[r²SCAN] ScPd4Au4 (space group I4/mmm): wavelength (dip in reflectance) = 450 nm, reflectance (dip in reflectance) = 49 %
[r²SCAN] Y2Ag2In (space group P4/mbm): wavelength (dip in reflectance) = 400 nm, reflectance (dip in reflectance) = 46 %
[r²SCAN] LiRh (space group P-6m2): wavelength (dip in reflectance) = 580 nm, reflectance (dip in reflectance) = 63 %
[r²SCAN] PtGeSi (space group P21/c): wavelength (dip in reflectance) = 470 nm, reflectance (dip in reflectance) = 41 %
[r²SCAN] Ca2MgPt2In3 (space group Cm): wavelength (dip in reflectance) = 560 nm, reflectance (dip in reflectance) = 47 %
[r²SCAN] LaNiRu (space group Imma): wavelength (dip in reflectance) = 480 nm, reflectance (dip in reflectance) = 53 %
[r²SCAN] HfTi3Pd12 (space group P4/mmm): wavelength (dip in reflectance) = 460 nm, reflectance (dip in reflectance) = 57 %
[r²SCAN] SrLaIr2Ga2 (space group P-3m1): wavelength (dip in reflectance) = 430 nm, reflectance (dip in reflectance) = 50 %
[r²SCAN] Nb2Ni2Pd (space group P4/mbm): wavelength (dip in reflectance) = 620 nm, reflectance (dip in reflectance) = 50 %
[r²SCAN] La3Pd4Au2 (space group C2/m): wavelength (dip in reflectance) = 670 nm, reflectance (dip in reflectance) = 44 %
[r²SCAN] LaPd6Au6 (space group Immm): wavelength (dip in reflectance) = 390 nm, reflectance (dip in reflectance) = 45 %
[r2SCAN+rVV10] NaAg5Br8 (space group I-4): wavelength (dip in reflectance) = 650 nm, reflectance (dip in reflectance) = 3 %